DFT-r2SCAN gives Fe3CoAl4 (P4/mmm) a width of the hyperbolic range of photon energy of 0.00 eV, a chroma C* of 5, a lightness L* of 77, a redness a* of 1, a yellowness b* of 5 and a least plasma energy over polarisations of 2.74 eV.
DFT-r2SCAN predicts that NaNO2 (Imm2) has a largest coupling of a longitudinal thickness vibration of 1.1 %, a largest longitudinal piezoelectric strain coefficient of 8.9 pC/N, a largest longitudinal piezoelectric stress coefficient of 0.11 C/m², a largest transverse coefficient e31,f of a clamped film of 0.22 C/m², a largest longitudinal piezoelectric voltage coefficient of 249.4 mV m/N and a largest harvesting figure e31,f²/ε of 1.4 GPa.